Crystal  Symmetry  Method  Atomic volume [Å^3/atom]
monoclinic Fe4Te3SeS4  Cm  PBEsol  16.6
Zr2Ir3In2  Cm  r²SCAN  18.9
orthorhombic calcium peroxide (CaO2)  Pna2_1  HSE06  12.6
hexagonal Sc4InC2S  P-6m2  PET-OMat-S (machine-learned potential)  17.2
tetragonal Ni2Pd4AgBi  P4/mmm  r²SCAN+rVV10  15.1
monoclinic LaBrI2  P2_1/m  r²SCAN  37.4
tetragonal Zr6PdIn  I4/mmm  PBEsol  21.0
tetragonal K2TeI4  I4/mmm  AM05  46.8
NaB6C  Amm2  HSE12s  7.9
tetragonal CaMg2CdTe2Se2  I4/mmm  HSE06  25.5
Ta3Ru4Ga  C2/m  PBEsol  14.9
orthorhombic Pt6Ag2Zn  Fmmm  PBEsol  15.1
orthorhombic Ta2NbW6Al3  Immm  r²SCAN  16.0
monoclinic Ag4Te3SeS2  Cm  SG4  24.8
AgAu5O4  C2/m  PBEsol  16.0
ZrTaNbMoS8  Pmm2  rVV10  20.4